DFT results

## oxygen vacancy with incorporated chlorine near the interface between amorphous SiO2 and the amorphous InGaZnO4 beneath it, in the amorphous SiO2, 0.3 Å away from interface 1
r²SCAN results
remark: one site in one model; not checked against measurements
binding energy (positive if bound) relative to a free Cl atom (charge +1 before and after): 3.67 eV

## oxygen vacancy with incorporated chlorine near the interface between amorphous Al2O3 and the amorphous InGaZnO4 beneath it, in the amorphous InGaZnO4, 1.5 Å away from interface 1
HISS results
remark: one site in one model; a nearby site is lower; a lower state of another sort isn't counted; a lower structure may be missing; not checked against measurements
binding energy (positive if bound) relative to a free Cl atom (Fermi level at the VBM of amorphous InGaZnO4): 0.67 eV
binding energy (positive if bound) relative to a free Cl atom (Fermi level at mid-gap of amorphous InGaZnO4): 2.44 eV

## an O vacancy with added Cl near the interface of orthorhombic Hf0.5Zr0.5O2(100) on amorphous SiO2, 0.7 Å into the orthorhombic Hf0.5Zr0.5O2 from interface 1
HSE06 results
remark: one site in one model; not checked against measurements
binding energy (positive if bound) relative to a free Cl atom (charge +1 before and after): 3.14 eV
binding energy (positive if bound) relative to a free Cl atom (charge 0 before and after): 2.81 eV
binding energy (positive if bound) relative to a free Cl atom (Fermi level at the VBM of orthorhombic Hf0.5Zr0.5O2): -1.28 eV
binding energy (positive if bound) relative to a free Cl atom (Fermi level at mid-gap of orthorhombic Hf0.5Zr0.5O2): 1.50 eV
binding energy (positive if bound) relative to a free Cl atom (Fermi level at the CBM of orthorhombic Hf0.5Zr0.5O2): 2.96 eV